Compound & Functional & Height h of Sc above the top atoms of the bare surface [Å] & Displacement Δr of Sc from its nominal lattice site [Å] & Nearest-neighbor Sc–Co distance [Å] & Nearest-neighbor Sc–Si distance [Å] & AIM atomic charge q_Sc [e] & Maximum host-atom displacement [Å] \\
\hline
one scandium atom incorporated on the silicon sublattice of CoSi at 0.6 Å below the Co/Si-terminated (100) face & rev-vdW-DF2 & -0.23 & 0.42 & 2.37 & 2.72 & 1.32 & 0.23 \\